crystal & space group & system & theory & remark & result \\
\hline
mullite-type Al5O9B & - & - & r²SCAN & signs depend on the cell's orientation & electrooptic constant r23 -0.46 pm/V; electrooptic constant r13 0.31 pm/V; electrooptic constant r51 0.30 pm/V; electrooptic constant r42 -0.18 pm/V; electrooptic constant r33 0.03 pm/V \\
NdP5 & P21/m & - & r²SCAN & - & Nd root mean square displacement (1D RMSD) at 0 K 0.036 angstrom; P root mean square displacement (1D RMSD) at 0 K 0.050 angstrom \\
NiBaF5 & P212121 & - & r2SCAN+U and HSE06 & - & static dielectric constant κ 8 \\
CuY2P2O & C2/m & temp. 600 K & r²SCAN & - & third-order force as a percentage of the second-order force for classical thermal displacements 24; percent 4-phonon contribution to τ⁻¹ of heat-carrying phonons 17; percentage of lattice thermal conductivity from wave-like tunnelling 16 \\
ordered RuAs1.5P0.5 & Pm & p-type transport & HSE06 + SOC & - & Seebeck coefficient S at T = 900 K and doping concentration 1e+18 cm⁻³ 504 μV K⁻¹; Seebeck coefficient S at T = 900 K and doping concentration 1e+19 cm⁻³ 451 μV K⁻¹; Seebeck coefficient S at T = 900 K and doping concentration 1e+20 cm⁻³ 274 μV K⁻¹; Seebeck coefficient S at T = 900 K and doping concentration 1e+21 cm⁻³ 151 μV K⁻¹ \\
TiSrSi3O9 & P-6c2 & - & r²SCAN & - & static dielectric constant κ 11 \\
NbNa3O4 & C2/m & temp. 300 K & r²SCAN & - & phonon frequency below which 50% of the heat is carried for a grain size of 100 nm 71 cm^-1; phonon frequency below which 90% of the heat is carried for a grain size of 100 nm 282 cm^-1 \\
ordered Ge0.75Si0.25O2 & P3221 & - & r²SCAN & - & dE_g/dT due to thermal expansion at 300 K -0.07 meV/K; ΔE_g from zero-point lattice expansion -18 meV; thermal expansion contribution to the band gap renormalization at 300 K (including zero-point expansion) -29 meV \\
C4H6Mn2O6 & P21/c & - & r2SCAN+U+rVV10 and HSE06 & - & wavenumber ν̃ of the most intense IR line 1561 cm^-1; infrared intensity I_IR of the strongest IR-active phonon 1910 km/mol; total infrared absorption intensity 6384 km/mol; ω_LO,max 3795 cm^-1 \\
afwillite (Ca3Si2O6(OH)2·2H2O) & - & - & r²SCAN & - & position of the strongest Raman peak 3309 cm^-1; area percentage of the strongest Raman peak 11; scattering efficiency of the strongest Raman line 21 ×10⁻⁹ per cm per sr; spectrally integrated Raman efficiency (all bands) 200 ×10⁻⁹ per cm per sr; mean ε_∞ 2.70 \\
BaLiAs & P-6m2 & - & r2SCAN and r2SCAN+rVV10 & signs depend on the cell's orientation & Pockels tensor component r22 (electronic part) -3.43 pm/V \\
GaScO3 & R-3 & temp. 300 K & r²SCAN & - & phonon frequency below which 50% of the heat is carried for a grain size of 100 nm 115 cm^-1; phonon frequency below which 90% of the heat is carried for a grain size of 100 nm 280 cm^-1 \\
Ru2CuO6 & P42/mnm & - & r²SCAN & - & vibrational free energy at 50 K 69 meV atom⁻¹; vibrational free energy at 100 K 68 meV atom⁻¹; vibrational free energy at 200 K 61 meV atom⁻¹; vibrational free energy at 298 K 47 meV atom⁻¹; vibrational free energy at 600 K -32 meV atom⁻¹; vibrational free energy at 1000 K -192 meV atom⁻¹ \\
InSmBa3S6 & R-3c & temp. 300 K & r2SCAN+rVV10 & - & κ_L along a 1.7 W m-1 K-1; κ_lat (b axis) 1.7 W m-1 K-1; c-axis phonon thermal conductivity k_ph 2.5 W m-1 K-1 \\
cubic Rb2GeF6 & Fm-3m & - & r²SCAN & without LO-TO splitting & ω_max(Γ) 603 cm^-1 \\
Nowotny–Juza MgLiAs & - & - & r²SCAN & - & hull distance 0.0 meV atom⁻¹; cohesive energy E_c 2.95 eV atom⁻¹; calculated density 3.01 g/cc \\
MnCO3 & P2/c & - & r2SCAN+U and HSE06 & - & wavenumber ν̃ of the most intense IR line 1405 cm^-1; infrared intensity I_IR of the strongest IR-active phonon 1685 km/mol; total infrared absorption intensity 4045 km/mol; ω_LO,max 1609 cm^-1 \\
chalcopyrite SnMgAs2 & I-42d & temp. 600 K & r2SCAN+rVV10 & - & phonon thermal conductivity (κ_ph) 5.8 W m-1 K-1; monoisotopic lattice thermal conductivity 5.8 W m-1 K-1; lattice thermal conductivity κ_L for 100 nm grains 2.9 W m-1 K-1; lattice contribution to the thermal diffusivity 3.9 mm²/s; volumetric heat capacity at constant volume 1.49 MJ/(m³ K); heat-capacity-weighted anharmonic phonon linewidth as a percentage of frequency 2.0 \\
TmNaS2 & R-3m & - & r²SCAN & - & upper limit of the phonon spectrum 315 cm^-1; highest zone-centre LO frequency 315 cm^-1; ⟨ω_ph⟩ 182 cm^-1; Debye temperature θ_D from the average phonon frequency 350 K; largest frequency gap in the phonon band structure 0 cm^-1; vibrational zero-point energy 33.9 meV atom⁻¹ \\
CsCl-type AuCs & - & CB electrons & r2SCAN + SOC & - & maximum PF/τ at 300 K 7.6 ×10¹⁰ W/(m K² s); maximum PF/τ at 600 K 23 ×10¹⁰ W/(m K² s); maximum PF/τ at 900 K 44 ×10¹⁰ W/(m K² s) \\
SnH5C2PO3 & Cc & - & HSE06 & - & ε_∞ 2.90; RI 1.70; double refraction 0.052; sub-gap reflectivity R 0.067; optical polarizability 12.3 Å³ per formula unit \\
As2SO6 & P21212 & - & r²SCAN & - & Kurtz–Perry effective second-harmonic generation coefficient d_KP 0.89 pm/V; maximum SHG coefficient d for parallel pump and harmonic polarizations 1.22 pm/V; nonlinear optical Miller delta δ_M 0.076 pm/V \\
NiMoP2 & P63/mmc & - & r²SCAN & - & minimum Ni–P interatomic distance 2.29 angstrom; minimum Mo–P interatomic distance 2.46 angstrom \\
PdSb2S4 & P21/c & - & r2SCAN+rVV10 & - & hull distance 0.0 meV atom⁻¹; cohesive energy E_c 3.55 eV atom⁻¹; calculated density 4.89 g/cc; formation enthalpy with spin-orbit coupling -0.355 eV atom⁻¹ \\